crystal  space group  functional  result
Cs3VBr7  P4/mbm  r²SCAN+U+rVV10  m*_DOS (electrons) 0.76 m₀; effective density of states at the conduction band edge at room temperature 1.7e+19 cm^-3; ΔE to next CB (same spin) 0.11 eV; energy offset to the CBM of the other spin channel 1.07 eV; effective hole mass 4.2 m₀; hole density-of-states effective mass 11 m₀
RbPt3AlO8  Cm  r²SCAN  m*_DOS (electrons) 6.6 m₀; effective density of states at the conduction band edge at room temperature 4.2e+20 cm^-3; energy separation between the two lowest conduction bands 0.20 eV; effective hole mass 2.9 m₀; hole density-of-states effective mass 3.7 m₀; NV (300 K) 1.8e+20 cm^-3
Sb2Te5  C2/m  r²SCAN+rVV10  m*_DOS (electrons) 0.38 m₀; effective density of states at the conduction band edge at room temperature 5.8e+18 cm^-3; energy separation between the two lowest conduction bands 0.71 eV; effective hole mass 0.36 m₀; hole density-of-states effective mass 0.72 m₀; NV (300 K) 1.5e+19 cm^-3
SrPu(BO3)2  R-3  r²SCAN  m*_DOS (electrons) 17 m₀; effective density of states at the conduction band edge at room temperature 1.8e+21 cm^-3; ΔE to next CB (same spin) 0.47 eV; energy offset to the CBM of the other spin channel 1.01 eV; effective hole mass 8.4 m₀; hole density-of-states effective mass 12 m₀
DyCuS2  Pnma  r²SCAN  m*_DOS (electrons) 2.3 m₀; effective density of states at the conduction band edge at room temperature 8.5e+19 cm^-3; energy separation between the two lowest conduction bands 0.00 eV; effective hole mass 1.1 m₀; hole density-of-states effective mass 1.1 m₀; NV (300 K) 3e+19 cm^-3
TlPuGeS4  P-1  r²SCAN+rVV10  m*_DOS (electrons) 8.1 m₀; effective density of states at the conduction band edge at room temperature 5.8e+20 cm^-3; ΔE to next CB (same spin) 0.09 eV; energy offset to the CBM of the other spin channel 0.71 eV; effective hole mass 29 m₀; hole density-of-states effective mass 9.2 m₀
CdTcO4I  C2/m  r²SCAN  m*_DOS (electrons) 5.9 m₀; effective density of states at the conduction band edge at room temperature 3.6e+20 cm^-3; energy separation between the two lowest conduction bands 0.03 eV; effective hole mass 3.2 m₀; hole density-of-states effective mass 4.9 m₀; NV (300 K) 2.7e+20 cm^-3
RbPaOCl4  C2/m  r²SCAN+rVV10  m*_DOS (electrons) 23 m₀; effective density of states at the conduction band edge at room temperature 2.7e+21 cm^-3; energy separation between the two lowest conduction bands 0.20 eV; effective hole mass 1.9 m₀; hole density-of-states effective mass 2.4 m₀; NV (300 K) 9.1e+19 cm^-3
Ta9O21(AsO4)  I-4  r²SCAN  m*_DOS (electrons) 1.8 m₀; effective density of states at the conduction band edge at room temperature 5.8e+19 cm^-3; energy separation between the two lowest conduction bands 0.34 eV; effective hole mass 11 m₀; hole density-of-states effective mass 8.0 m₀; NV (300 K) 5.7e+20 cm^-3
Mn3O2F4  P42/mnm  r²SCAN+U  m*_DOS (electrons) 12 m₀; effective density of states at the conduction band edge at room temperature 1.1e+21 cm^-3; ΔE to next CB (same spin) 0.00 eV; effective hole mass 5.0 m₀; hole density-of-states effective mass 6.1 m₀; NV (300 K) 3.7e+20 cm^-3
Rb2NaAsBr6  P2_1/c  r²SCAN+rVV10  m*_DOS (electrons) 0.95 m₀; effective density of states at the conduction band edge at room temperature 2.3e+19 cm^-3; energy separation between the two lowest conduction bands 0.00 eV; effective hole mass 3.8 m₀; hole density-of-states effective mass 6.0 m₀; NV (300 K) 3.7e+20 cm^-3
silver(I) carbonate  C2/c  r²SCAN  m*_DOS (electrons) 0.58 m₀; effective density of states at the conduction band edge at room temperature 1.1e+19 cm^-3; energy separation between the two lowest conduction bands 2.81 eV; effective hole mass 1.7 m₀; hole density-of-states effective mass 4.0 m₀; NV (300 K) 2e+20 cm^-3